Simulation summary

According to DFT-PBEsol, tetragonal TiCoNi2 [P4/mmm, #123] (in the TiNi2Pd lattice) has a density of states within about 0.2 eV of the Fermi level of 0.921 states/eV per atom, a mean Fermi velocity of 1.765 10⁵ m/s, a spin polarisation near the Fermi level of -74.41 %, a shear modulus (Hill average) of 81.58 GPa, a Young's modulus (Hill average) of 202.8 GPa and an elastic constant C11 of 201.7 GPa.
At the DFT-PBEsol level, UCuP2 [I4/mmm] (+1.5% biaxial strain in the (001) plane) shows a strain normal to the (001) plane of -1.982 %.
At the DFT-PBEsol level, monoclinic AgHg2GaS2Se2 [Cm, #8] shows an energy of formation of -0.27 eV per atom.
At the vdW-DF3-opt2 level, monoclinic TlTaO4 [P2/c, #13] (remark: doubtful) shows a hole mass (harmonic mean over directions) of 1.003 m_e.